First-principles data

1. Sr2CaV2O8 in Cm, No. 8: DFT-LDA (remark: doubtful) direction-averaged hole mass m_h (harmonic mean) 2.352 m_0